[r²SCAN] L12 Pt₃Sn, Ru_Sn center, 1 in 8 (remark: doubtful): net spin moment of the cell = 5.187 μB
[DFT-LDA] Bi₂ILaO₄ [P4/mmm], Pb_Bi center, 1 in 8 (remark: doubtful): net spin moment of the cell = 0.000 μB, largest spin moment on one atom = 0.000 μB
[mBEEF] hexagonal BaTiO3 [P63/mmc], Ru substituting for Ti (site 1 of 2), 1 in 6: net spin moment of the cell = 2 μB, largest spin moment on one atom = 1.451 μB
[GGA-PBEsol] Ca5CoO6 [C2/m], neutral H interstitial, 36-atom cell: net spin moment of the cell = 8 μB, largest spin moment on one atom = 2.440 μB
[AM05+U] SrCrF4 [I4/mcm], neutral F vacancy, 24-atom cell: net spin moment of the cell = 17 μB, largest spin moment on one atom = 4.102 μB
[r²SCAN] cubic zinc sulfide, Sc_Zn center, 1 in 27 (remark: doubtful: the moment doesn't fit the electron count, so bands are partly filled on this k-mesh): net spin moment of the cell = 0.750 μB, largest spin moment on one atom = 0.443 μB
[TM] Cd₂Mg₂S₅Zn [Cm], Ag_Zn center, 1 in 5: net spin moment of the cell = 0.999 μB, largest spin moment on one atom = 0.216 μB
[MS1] 4H-SiC [P63mc], Zn substituting for Si (site 2 of 2), 1 in 16 (remark: doubtful: the moment doesn't fit the electron count, so bands are partly filled on this k-mesh): net spin moment of the cell = 1.309 μB, largest spin moment on one atom = 0.168 μB
[r2SCAN+D3(BJ)] Ag₆O₈SSi [I4₁/amd], Se_Ag center (5-fold site), 1 in 12: net spin moment of the cell = 1 μB, largest spin moment on one atom = 0.255 μB
[DFT-LDA] Hf₃S₇SeZr [Pm], neutral V_S center (site 4 of 7), 24-atom cell (remark: doubtful): net spin moment of the cell = 0.379 μB, largest spin moment on one atom = 0.030 μB
[GGA-PBEsol] Cu₂La₂O₅ [Pbam], Gd_La center, 1 in 8 (remark: doubtful): net spin moment of the cell = 5.837 μB
[N12] CaIn2TiO6 [R3], neutral Ca interstitial, 40-atom cell: net spin moment of the cell = 1.928 μB, largest spin moment on one atom = 0.739 μB